Calculated properties

## ordered Al0.125In0.125Ga0.75Te0.75Se0.25 in Cm, monoclinic
r²SCAN+D3(BJ) results
remark: doubtful: it includes the strain energy of another functional's geometry
InGa3Te3Se–AlGa3Te3Se mixing energy (P3m1 endmembers as reference): -4.833 meV per atom